When an individual Cu ad-atom on Cu(111) whose topmost layer has one in four atoms replaced by Ta is calculated with transition-state theory on r2SCAN+rVV10 (remark: not checked against measurements; the added element's arrangement is assumed; the prefactor is assumed, and may be tenfold off), the rate per path of exchange with a surface atom (25 °C) is 150000 s⁻¹, the rate per path of exchange with a surface atom (100 °C) is 4.5e+06 s⁻¹, the rate per path of exchange with a surface atom (250 °C) is 2.1e+08 s⁻¹ and the rate per path of exchange with a surface atom (400 °C) is 1.8e+09 s⁻¹.